Computed values

p-OSG (SiCOH) with 2 CH3 per 3 Si (cell composition Si27C18O45H54), one Ne atom by transition-state theory on PBE0-D3(BJ) on r2SCAN+rVV10 geometries (remark: not checked against measurements; the glass is a bond-switching model; may be far too high, as there is hardly a barrier; uncertain by an order of magnitude or more; a real film may be far more permeable; in some cells what the saddle joins is unconfirmed, or a lower path may be missing, or the top is approximate, as no saddle converged) => base-10 logarithm of the dilute-gas permeability P in mol/(m s Pa) at 25 °C, median across 5 cells -11.6, base-10 logarithm of the dilute-gas permeability P in mol/(m s Pa) at 200 °C, median across 5 cells -11.8, base-10 logarithm of the dilute-gas permeability P in mol/(m s Pa) at 400 °C, median across 5 cells -11.9
low-density a-SiO2, one Cl2 molecule, at one cell's limiting aperture, a ring window of 10 Si and 10 O atoms, centered 2.81 Å from the closest atom of the undeformed glass, nearest contact Cl–O 2.98 Å by transition-state theory on r2SCAN+rVV10 (remark: not checked against measurements; the glass is a bond-switching model; may hold only below about 10^3 Pa; uncertain by an order of magnitude or more; a real film may be far more permeable) => log₁₀[P/(mol m⁻¹ s⁻¹ Pa⁻¹)] (that cell, dilute gas, 25 °C) -13.1